amorphous InGaZnO4, Ga atom (bonded to 4 O; 3.63 Å from the defect) at an O vacancy holding one H (charge -1; as H on metal; the missing O was bonded to 1 In and 2 Ga; nearest metals Ga at 1.5 Å, Zn at 1.6 Å, Zn at 2.3 Å, Ga at 2.5 Å and Ga at 3.0 Å) by LAK on r2SCAN geometries (remark: such values missed their lab check; a learned potential made the glass; metals trap two of the electrons, and in HSE06 such forms are almost never as stable as charge +1) -> ⁷¹Ga NMR quadrupolar coupling parameter C_Q 16.1 MHz
YF₃ surface with (010) orientation, reaction YCl2* + F* + SiCl4(g) → YCl3* + SiFCl3(g) at a top Y atom (originally bonded to 8 F), surface unit cell of 1.66 nm² by RPBE//r2SCAN+rVV10 (remark: not checked against measurements) -> reaction energy for uptake of the ligand -0.09 eV
silicon (001) (clean, 2x1 reconstruction), band of the antisymmetric Si-H stretch of SiH3 bonded to Si (one mode per cell) at the reacting site after the step Si2H6(g) → Si2H5* + H* (at the two atoms of one dimer (bare Si and bare C)), 2.4 nm² supercell by rev-vdW-DF2 (remark: the product may have lower forms) -> average length of the stretching bonds 1.497 angstrom
α-Al₂O₃ (R3̄c, No. 167), substitutional C on the Al site (CAl) by DFT (r2SCAN) (remark: this charge state isn't settled) -> on-site magnetic moment of C in the 0 charge state, integrated over the PAW sphere 0.51 Bohr magnetons, on-site magnetic moment of C in the -2 charge state, integrated over the PAW sphere 0.18 Bohr magnetons, on-site magnetic moment of C in the -4 charge state, integrated over the PAW sphere 0.33 Bohr magnetons
bare (0001)-oriented cobalt surface, C atom (in CH3Al; bonded to 3 H and Al) of reacted AlMe3 (split into CH3Al (on Co) and 2 × CH3 (on Co)), coverage = 1.19/nm2 by RPBE ΔSCF on r2SCAN+rVV10 geometries (remark: not checked against measurements; other products may be lower; the hole is probably overscreened in this small cell) -> C 1s core-level shift with respect to C bound to 3 H and Al in gaseous TMA, after addition of the adsorbate-free surface work function -0.81 eV
Ni(110) substrate with a pseudomorphic Cu coating, 3 ML film by r2SCAN+rVV10 -> electronic work function (EWF) 4.48 eV, minimum interatomic distance between the first monolayer and substrate Ni 2.48 angstrom, q_Bader per atom (first layer) 0.02 e, layer-resolved Hirshfeld spin moment per atom of the top layer, absolute value 0.02 Bohr magnetons, εd − EF (top layer) -2.46 eV
Ir(211) with adsorbed CHC(O)O by rev-vdW-DF2 -> nearest-neighbour C_ads–Ir_surf distance 2.05 angstrom, nearest-neighbour O_ads–Ir_surf distance 2.09 angstrom, intra-adsorbate C–H bond length 1.10 angstrom, intramolecular C–C bond length of the adsorbed species 1.49 angstrom, maximum C–O bond distance in the adsorbate 1.30 angstrom
rocksalt MgO, (001)-oriented film under -1% biaxial strain, space group I4/mmm by r2SCAN+rVV10 (remark: not checked against measurements) -> normalised weight w_O at the valence band edge 0.98, CBM O fraction 0.51, CBM Mg fraction 0.49
reactant-side complex along the gas-phase abstraction path from YCl₃ + SiH₃ to YCl₂ + SiH₃Cl, doublet state by ωB97X-D3(BJ) -> Y–Cl distance (bond broken in the reaction) 2.47 angstrom, Y-Cl MBO (bond broken on reaction) 0.90, Si–Cl distance (bond formed in the reaction) 3.12 angstrom, MBO(Si–Cl) for the bond formed during the reaction 0.13
gas-phase EI fragmentation pathway CHFBr + e⁻ → CHBr + F⁺ + 2e⁻ by CCSD(T)//ωB97X-D3(BJ) (remark: not checked against measurements; a ground state's spin is unsure; spin-contaminated) -> minimum energy thermochemically required for the reaction at 0 K 22.09 eV
2×1-reconstructed Si₀.₅Ge₀.₅(100) surface, one H per dimer atom, etch step Cl2(g) → Cl (on a further Ge) + Cl (on a further Si), with the surface's Si-Ge parted (the first reaction of Cl2 near the Si-Ge dimer bond of (*Ge)2(*GeH)SiH), bonded neighbors of one Ge in the initial state: H (1.54 Å), Si (2.40 Å), Si (2.41 Å), Si (2.44 Å), lateral cell area 1.22 nm² by r2SCAN+rVV10 (remark: one random arrangement of the alloy) -> change in zero-point energy from the adsorbed state to the transition state 0.00 eV, ZPE(TS) − ZPE(separated reactants) 0.01 eV, zero-point correction to the adsorption energy before reaction 0.02 eV, change in zero-point energy from the separated reactants to the product 0.03 eV
NiSi₂ (Fm3̄m, No. 225), isolated 0.38 nm thick (110) slab, 2 monolayers, 300 K, transport along [001] by PBEsol on rescaled r2SCAN geometries (remark: not checked against measurements) -> G_ball/W (ΔEF = -0.2 eV) 3.11 G₀/nm, G_ball/W (ΔEF = -0.1 eV) 3.06 G₀/nm, G_ball/W (ΔEF = +0.1 eV) 4.17 G₀/nm, G_ball/W (ΔEF = +0.2 eV) 4.74 G₀/nm
clean (110)-oriented RuAl surface, Al atom (bonded to C and 2 Cl, and to 2 Ru and Al of the surface) of intact adsorbed AlMeCl2, coverage = 1.00/nm2 by r2SCAN+rVV10 (remark: at best metastable, as a reacted form is lower) -> internuclear distance of the aluminum-carbon bond 1.95 angstrom, internuclear distance of the aluminum-chlorine bond 2.22 angstrom, shortest Al–Ru bond length to the surface 2.68 angstrom, d_max(Al–Ru) to the surface 2.69 angstrom, Al–Al bond length to the surface 2.73 angstrom, height along the surface normal, measured from the adsorbate-free slab's topmost heavy atom 2.2 angstrom
β-Si₃N₄, substitutional Mn on the Si site (MnSi), charge +1, spin 1, about Cs symmetry, nucleus: Mn with 4 N at 1.74 to 1.78 Å, part of the defect and with the most spin by r2SCAN on HSE06 geometries -> spin density integrated over the atom's Voronoi cell 1.825 electrons
HfSiO₄ (I4₁/amd, No. 141), hafnium–oxygen divacancy (VHf–VO), charge -3, spin 1/2, about Cs symmetry, nucleus: Hf with 8 O at 2.11 to 2.26 Å, 3.65 Å from the atom with the most spin by PBEsol on HSE06 geometries (remark: the isotropic part lacks core polarization) -> isotropic hyperfine coupling constant of ¹⁷⁷Hf 34.7 MHz, dipolar ¹⁷⁷Hf hyperfine coupling constant T (A∥ = a_iso + 2T) 2.47 MHz
O interstitial in an amorphous In-Zn mixed oxide (In:Zn = 1:1 by moles of metal), at a site where it rests at charge 0 as a peroxide ion, with O bonded to Zn at 2.16 Å, In at 2.18 Å, In at 2.30 Å, and O bonded to Zn at 2.16 Å, In at 2.16 Å, In at 2.39 Å by hybrid DFT (HSE06) (remark: a learned potential made the glass; not checked against measurements, and a related check on crystals missed; a single hole may be bound too weakly; one site in one model; a lower form of another sort isn't counted) -> transition level ε(-1/0) measured down from the CBM 0.10 eV, transition level ε(-2/-1) measured down from the CBM 1.28 eV, transition level ε(-1/0) measured from the VBM 1.97 eV, transition level ε(-2/-1) measured from the VBM 0.79 eV
a-InGaZnO (In:Ga:Zn = 3:1:1), O atom (bonded to 2 In, 1 Ga and 1 Zn; 2.77 Å from the defect) at an O vacancy (charge 0; the missing O was bonded to 3 In and 1 Ga; nearest metals Ga at 1.6 Å, In at 1.8 Å, In at 2.4 Å, In at 2.7 Å and In at 3.4 Å) by LAK on r2SCAN geometries (remark: such values missed their lab check; a learned potential made the glass) -> ¹⁷O C_Q 1.17 MHz
hexagonal wurtzite AlN having Ca on 6.25% of its cation sites and compensating vacancies on 2.08% of its N sites, fully relaxed, single Al₄₅Ca₃N₄₇ SQS by DFT-PBEsol (remark: not checked against measurements) -> a-axis lattice constant 3.156 angstrom, c 5.002 angstrom
tetragonal (P42/nmc) HfO2 with Zr on 75% of the cation sites, stress-free, one quasi-random Zr24Hf8O64 cell by DFT-PBEsol (remark: the same calculation in r2SCAN+rVV10 missed its lab check) -> orientationally averaged static dielectric constant, clamped cell 56.5, ε_min^S (static, smallest principal value) 19.2, second-largest principal static permittivity at constant strain 74.0, largest principal static dielectric constant at fixed strain 76.2
reaction SiCl₃F(a) → SiCl₂F(a) + Cl(a) on δ-Ni₂Si(100), Ni termination, b < a < c axis convention by RPBE//rev-vdW-DF2 (remark: the reactant is unbound in this method, so this means little) -> activation barrier relative to the adsorbed reactant 0.42 eV
supported Mo_4 cluster on a single layer of WSe₂, no reaction with the surface by r2SCAN+rVV10 (remark: this method missed its lab check; rests on an intact structure that is metastable against reacting with the surface) -> energy of the heaped or upright form less the flat-lying form -0.32 eV
hexagonal wurtzite Al₀.₇₅Sc₀.₂₅N having Zn on 6.25% of its cation sites and compensating vacancies on 2.08% of its N sites, fully relaxed, single Al₃₃Sc₁₂Zn₃N₄₇ SQS by DFT-PBEsol (remark: the same calculation in r2SCAN+rVV10 missed its lab check) -> ε∞ (E ⊥ c) 5.35, electronic contribution-only relative permittivity ε∞,33, 3 ∥ c 5.68
aqueous conversion of [Ni(NH3)2(OH)(H2O)3]⁺ (octahedral, triplet) to [Ni(NH3)2(OH)(H2O)]⁺ (square planar, singlet), reaction balanced with liquid water by LC-ωPBE-D3(BJ)/SMD//B3LYP-D4 with no outer waters (remark: not checked against measurements) -> change in standard Gibbs free energy at 25 °C 18.6 kJ mol⁻¹
Sc substituting for Hf at the 180° domain wall on (100) in ferroelectric orthorhombic (Pca2_1) HfO₂, with the tetragonal pattern reversed and the polar layers in register, charge -1, defect at (0, 0, 0) of the non-polar parent's cell, one defect per 51 Å² of wall by HSE06 on r2SCAN+rVV10 geometries (remark: not checked against measurements; uncorrected for its images' field, which can attract the wall) -> trapping energy of the defect at the domain wall, positive if attractive 0.094 eV, energy difference between the two domains (absolute value) 0.000 eV